Simulation summary

Compound & Space group & Method & Remark & Result \\
\hline
SnB2TiS6 & R-3 & SevenNet-l3i5 (machine-learned potential) & - & isotropic shear modulus μ (Hill approximation) 19.71 GPa; Young's modulus (Voigt–Reuss–Hill average) 51.39 GPa; elastic stiffness coefficient c$_{11}$ 91.52 GPa; elastic stiffness coefficient c$_{12}$ 37.94 GPa; elastic stiffness coefficient c$_{13}$ 26.01 GPa; elastic stiffness coefficient c$_{33}$ 51.12 GPa \\
intermetallic Sc$_3$NiIn$_2$ & No. 123 & PET-OMat-S (machine-learned potential) & - & isotropic shear modulus μ (Hill approximation) 42.51 GPa; Young's modulus (Voigt–Reuss–Hill average) 107.8 GPa; elastic stiffness coefficient c$_{11}$ 131.0 GPa; elastic stiffness coefficient c$_{12}$ 51.15 GPa; elastic stiffness coefficient c$_{13}$ 57.22 GPa; elastic stiffness coefficient c$_{33}$ 104.4 GPa \\
strontium scandium niobium oxide (Sr$_2$ScNbO$_6$) & No. 12 & DFT (PBEsol) & - & isotropic shear modulus μ (Hill approximation) 67.14 GPa; Young's modulus (Voigt–Reuss–Hill average) 176.8 GPa; Hill-averaged Poisson ratio 0.316; aggregate compressional wave velocity V$_P$ 6.905 km s⁻¹; transverse elastic wave velocity in the polycrystal 3.578 km s⁻¹ \\
Hg$_2$ZnSe$_2$Te & No. 119 & DFT (LDA) & - & isotropic shear modulus μ (Hill approximation) 17.23 GPa; Young's modulus (Voigt–Reuss–Hill average) 46.98 GPa; elastic stiffness coefficient c$_{11}$ 86.56 GPa; elastic stiffness coefficient c$_{12}$ 35.92 GPa; elastic stiffness coefficient c$_{13}$ 50.21 GPa; elastic stiffness coefficient c$_{33}$ 70.17 GPa \\
hafnium zirconium nitride (Hf$_2$Zr$_2$N$_3$) & No. 139 & MACE-MPA-0 (machine-learned potential) & - & isotropic shear modulus μ (Hill approximation) 114.4 GPa; Young's modulus (Voigt–Reuss–Hill average) 292.6 GPa; elastic stiffness coefficient c$_{11}$ 431.6 GPa; elastic stiffness coefficient c$_{12}$ 143.5 GPa; elastic stiffness coefficient c$_{13}$ 129.9 GPa; elastic stiffness coefficient c$_{33}$ 330.3 GPa \\
WVSiGe$_3$ & No. 38 & PET-OMat-S (machine-learned potential) & - & isotropic shear modulus μ (Hill approximation) 116.9 GPa; Young's modulus (Voigt–Reuss–Hill average) 280.0 GPa; Hill-averaged Poisson ratio 0.198; aggregate compressional wave velocity V$_P$ 5.864 km s⁻¹; transverse elastic wave velocity in the polycrystal 3.599 km s⁻¹; elastic Debye temperature θ$_D$ 482.3 K \\
Li2CdPbBr6 & R3 & PET-OMat-S (machine-learned potential) & - & isotropic shear modulus μ (Hill approximation) 7.88 GPa; Young's modulus (Voigt–Reuss–Hill average) 21.08 GPa; elastic stiffness coefficient c$_{11}$ 34.13 GPa; elastic stiffness coefficient c$_{12}$ 17.54 GPa; elastic stiffness coefficient c$_{13}$ 14.68 GPa; elastic stiffness coefficient c$_{33}$ 33.56 GPa \\
vanadium ruthenium oxide (VRuO$_4$) & No. 65 & CHGNet 0.3.0 (machine-learned potential) & doubtful: it relaxed to a cell whose proportions differ from the given one's by over 8% & isotropic shear modulus μ (Hill approximation) 47.03 GPa; Young's modulus (Voigt–Reuss–Hill average) 129.8 GPa; Hill-averaged Poisson ratio 0.380; aggregate compressional wave velocity V$_P$ 6.578 km s⁻¹; transverse elastic wave velocity in the polycrystal 2.895 km s⁻¹; elastic Debye temperature θ$_D$ 442.2 K \\
RbKCd2Sb2 & P-3m1 & DFT (PBEsol) & - & isotropic shear modulus μ (Hill approximation) 15.74 GPa; Young's modulus (Voigt–Reuss–Hill average) 38.67 GPa; elastic stiffness coefficient c$_{11}$ 75.27 GPa; elastic stiffness coefficient c$_{12}$ 28.25 GPa; elastic stiffness coefficient c$_{13}$ 8.13 GPa; elastic stiffness coefficient c$_{33}$ 21.64 GPa \\
HgZn$_4$S$_4$Te & No. 160 & PET-MAD-S 1.6 (machine-learned potential) & - & isotropic shear modulus μ (Hill approximation) 25.97 GPa; Young's modulus (Voigt–Reuss–Hill average) 68.54 GPa; elastic stiffness coefficient c$_{11}$ 97.82 GPa; elastic stiffness coefficient c$_{12}$ 47.38 GPa; elastic stiffness coefficient c$_{13}$ 39.33 GPa; elastic stiffness coefficient c$_{33}$ 123.0 GPa \\
Be2HgZnTe4 & Pmm2 & PET-OMAD-S (machine-learned potential) & - & isotropic shear modulus μ (Hill approximation) 24.66 GPa; Young's modulus (Voigt–Reuss–Hill average) 63.77 GPa; Hill-averaged Poisson ratio 0.293; aggregate compressional wave velocity V$_P$ 3.667 km s⁻¹; transverse elastic wave velocity in the polycrystal 1.984 km s⁻¹; elastic Debye temperature θ$_D$ 221.6 K \\
chromium iron boride (CrFeB$_8$) & No. 10 & PET-OMAD-S (machine-learned potential) & - & isotropic shear modulus μ (Hill approximation) 210.6 GPa; Young's modulus (Voigt–Reuss–Hill average) 500.2 GPa; max. Γ phonon freq. (computed cell) 913.4 cm-1; E$_{mix}$ (ref. FeB$_4$ and CrB$_4$, both Pnnm) -6.339 meV/atom; Hill-averaged Poisson ratio 0.187; aggregate compressional wave velocity V$_P$ 10.98 km s⁻¹ \\
intermetallic CuHg$_3$Al$_8$ & No. 221 & PET-OMat-S (machine-learned potential) & - & isotropic shear modulus μ (Hill approximation) 22.80 GPa; Young's modulus (Voigt–Reuss–Hill average) 61.71 GPa; max. Γ phonon freq. (computed cell) 285.4 cm-1; E$_{mix}$ (ref. HgAl$_2$ and CuAl$_2$, both Fm$\bar{3}$m) -9.982 meV/atom; Hill-averaged Poisson ratio 0.353; aggregate compressional wave velocity V$_P$ 4.011 km s⁻¹ \\
Al$_6$P$_3$As$_2$Sb & No. 115 & PET-MAD-S 1.6 (machine-learned potential) & - & isotropic shear modulus μ (Hill approximation) 40.12 GPa; Young's modulus (Voigt–Reuss–Hill average) 100.9 GPa; elastic stiffness coefficient c$_{11}$ 127.8 GPa; elastic stiffness coefficient c$_{12}$ 28.08 GPa; elastic stiffness coefficient c$_{13}$ 51.62 GPa; elastic stiffness coefficient c$_{33}$ 106.0 GPa \\
Al$_4$GeSiO$_{10}$ & No. 38 & SevenNet-0+D3(BJ) (machine-learned potential) & - & isotropic shear modulus μ (Hill approximation) 105.3 GPa; Young's modulus (Voigt–Reuss–Hill average) 270.5 GPa; Hill-averaged Poisson ratio 0.284; aggregate compressional wave velocity V$_P$ 9.390 km s⁻¹; transverse elastic wave velocity in the polycrystal 5.156 km s⁻¹; elastic Debye temperature θ$_D$ 803.5 K \\
sodium lanthanum lithium chloride (NaLaLi$_2$Cl$_6$) & No. 146 & DFT (PBEsol) & - & isotropic shear modulus μ (Hill approximation) 9.76 GPa; Young's modulus (Voigt–Reuss–Hill average) 25.42 GPa; elastic stiffness coefficient c$_{11}$ 38.93 GPa; elastic stiffness coefficient c$_{12}$ 20.82 GPa; elastic stiffness coefficient c$_{13}$ 12.84 GPa; elastic stiffness coefficient c$_{33}$ 27.59 GPa \\
Ti6N & Cmmm & MACE-MPA-0 (machine-learned potential) & - & isotropic shear modulus μ (Hill approximation) 59.54 GPa; Young's modulus (Voigt–Reuss–Hill average) 155.6 GPa; Hill-averaged Poisson ratio 0.307; aggregate compressional wave velocity V$_P$ 6.721 km s⁻¹; transverse elastic wave velocity in the polycrystal 3.547 km s⁻¹; elastic Debye temperature θ$_D$ 477.7 K \\
intermetallic MgNiPdAl & No. 139 & PET-OMat-S (machine-learned potential) & - & isotropic shear modulus μ (Hill approximation) 38.87 GPa; Young's modulus (Voigt–Reuss–Hill average) 104.4 GPa; max. Γ phonon freq. (computed cell) 327.6 cm-1; E$_{mix}$ (ref. MgNi$_2$Al and MgPd$_2$Al, both P4/mmm) 18.23 meV/atom; Hill-averaged Poisson ratio 0.343; aggregate compressional wave velocity V$_P$ 5.093 km s⁻¹ \\
silver sodium copper selenide (AgNaCu$_2$Se$_2$) & No. 164 & PET-OMat-S (machine-learned potential) & - & isotropic shear modulus μ (Hill approximation) 11.89 GPa; Young's modulus (Voigt–Reuss–Hill average) 32.79 GPa; elastic stiffness coefficient c$_{11}$ 104.0 GPa; elastic stiffness coefficient c$_{12}$ 58.48 GPa; elastic stiffness coefficient c$_{13}$ 25.74 GPa; elastic stiffness coefficient c$_{33}$ 41.22 GPa \\
tin silicide (SnSi$_3$) & No. 10 & DFT (r2SCAN) & - & isotropic shear modulus μ (Hill approximation) 51.68 GPa; Young's modulus (Voigt–Reuss–Hill average) 126.5 GPa; Hill-averaged Poisson ratio 0.224; empirical-model Hv 7.803 GPa; aggregate compressional wave velocity V$_P$ 6.359 km s⁻¹ \\
intermetallic La$_2$Pt$_4$Zn$_3$Ag & No. 21 & PET-MAD-S 1.6 (machine-learned potential) & - & isotropic shear modulus μ (Hill approximation) 23.38 GPa; Young's modulus (Voigt–Reuss–Hill average) 65.59 GPa; max. Γ phonon freq. (computed cell) 196.3 cm-1; E$_{mix}$ (ref. LaPt$_2$Zn$_2$ and LaPt$_2$Ag$_2$, both I4/mmm) 11.6 meV/atom; Hill-averaged Poisson ratio 0.403; aggregate compressional wave velocity V$_P$ 3.538 km s⁻¹ \\
ScAsSe & No. 139 & PET-OMat-S (machine-learned potential) & - & isotropic shear modulus μ (Hill approximation) 50.11 GPa; Young's modulus (Voigt–Reuss–Hill average) 123.7 GPa; elastic stiffness coefficient c$_{11}$ 153.7 GPa; elastic stiffness coefficient c$_{12}$ 62.78 GPa; elastic stiffness coefficient c$_{13}$ 32.94 GPa; elastic stiffness coefficient c$_{33}$ 139.5 GPa \\
barium palladium silicide (BaPd$_2$Si) & No. 166 & SevenNet-l3i5 (machine-learned potential) & - & isotropic shear modulus μ (Hill approximation) 20.19 GPa; Young's modulus (Voigt–Reuss–Hill average) 55.72 GPa; elastic stiffness coefficient c$_{11}$ 122.9 GPa; elastic stiffness coefficient c$_{12}$ 74.82 GPa; elastic stiffness coefficient c$_{13}$ 54.47 GPa; elastic stiffness coefficient c$_{33}$ 94.80 GPa \\
niobium zinc tin carbide (Nb$_4$ZnSnC$_2$) & No. 187 & SevenNet-0 (machine-learned potential) & - & isotropic shear modulus μ (Hill approximation) 44.53 GPa; Young's modulus (Voigt–Reuss–Hill average) 121.8 GPa; elastic stiffness coefficient c$_{11}$ 221.3 GPa; elastic stiffness coefficient c$_{12}$ 119.0 GPa; elastic stiffness coefficient c$_{13}$ 122.6 GPa; elastic stiffness coefficient c$_{33}$ 202.8 GPa \\
KSr2SbO & P4/mmm & MACE-MPA-0 (machine-learned potential) & - & isotropic shear modulus μ (Hill approximation) 28.29 GPa; Young's modulus (Voigt–Reuss–Hill average) 69.76 GPa; elastic stiffness coefficient c$_{11}$ 78.18 GPa; elastic stiffness coefficient c$_{12}$ 32.93 GPa; elastic stiffness coefficient c$_{13}$ 21.32 GPa; elastic stiffness coefficient c$_{33}$ 84.42 GPa \\
intermetallic SrCuGa$_3$ & No. 107 & MACE-MPA-0 (machine-learned potential) & - & isotropic shear modulus μ (Hill approximation) 30.10 GPa; Young's modulus (Voigt–Reuss–Hill average) 75.37 GPa; elastic stiffness coefficient c$_{11}$ 84.65 GPa; elastic stiffness coefficient c$_{12}$ 19.03 GPa; elastic stiffness coefficient c$_{13}$ 40.56 GPa; elastic stiffness coefficient c$_{33}$ 93.07 GPa \\
intermetallic ZrLiAg & No. 129 & MACE-MPA-0 (machine-learned potential) & - & isotropic shear modulus μ (Hill approximation) 21.04 GPa; Young's modulus (Voigt–Reuss–Hill average) 55.04 GPa; elastic stiffness coefficient c$_{11}$ 76.01 GPa; elastic stiffness coefficient c$_{12}$ 35.58 GPa; elastic stiffness coefficient c$_{13}$ 40.66 GPa; elastic stiffness coefficient c$_{33}$ 51.05 GPa \\
zirconium titanium nitride (Zr$_2$TiN) & No. 194 & PET-OMAD-S (machine-learned potential) & - & isotropic shear modulus μ (Hill approximation) 63.63 GPa; Young's modulus (Voigt–Reuss–Hill average) 163.2 GPa; elastic stiffness coefficient c$_{11}$ 239.8 GPa; elastic stiffness coefficient c$_{12}$ 91.03 GPa; elastic stiffness coefficient c$_{13}$ 62.29 GPa; elastic stiffness coefficient c$_{33}$ 220.4 GPa \\
potassium mercury bismuth fluoride (KHgBiF$_6$) & No. 174 & DFT (PBEsol) & - & isotropic shear modulus μ (Hill approximation) 20.82 GPa; Young's modulus (Voigt–Reuss–Hill average) 57.05 GPa; Hill-averaged Poisson ratio 0.370; aggregate compressional wave velocity V$_P$ 3.694 km s⁻¹; transverse elastic wave velocity in the polycrystal 1.679 km s⁻¹ \\
intermetallic Ti$_8$Mo$_2$NiPt & No. 139 & MACE-MPA-0 (machine-learned potential) & doubtful: the cell is unstable against strain in DFT & isotropic shear modulus μ (Hill approximation) 31.11 GPa; Young's modulus (Voigt–Reuss–Hill average) 87.17 GPa; Hill-averaged Poisson ratio 0.401; aggregate compressional wave velocity V$_P$ 5.098 km s⁻¹; transverse elastic wave velocity in the polycrystal 2.074 km s⁻¹; elastic Debye temperature θ$_D$ 278.3 K \\
osmium selenide (Os$_2$Se$_5$) & No. 12 & MACE-MPA-0 (machine-learned potential) & - & isotropic shear modulus μ (Hill approximation) 15.42 GPa; Young's modulus (Voigt–Reuss–Hill average) 41.22 GPa; Hill-averaged Poisson ratio 0.336; aggregate compressional wave velocity V$_P$ 2.933 km s⁻¹; transverse elastic wave velocity in the polycrystal 1.457 km s⁻¹; elastic Debye temperature θ$_D$ 165.8 K \\
Ca$_3$S$_2$Te & No. 164 & PET-OMat-S (machine-learned potential) & - & isotropic shear modulus μ (Hill approximation) 31.95 GPa; Young's modulus (Voigt–Reuss–Hill average) 78.81 GPa; elastic stiffness coefficient c$_{11}$ 88.40 GPa; elastic stiffness coefficient c$_{12}$ 27.07 GPa; elastic stiffness coefficient c$_{13}$ 31.89 GPa; elastic stiffness coefficient c$_{33}$ 84.93 GPa \\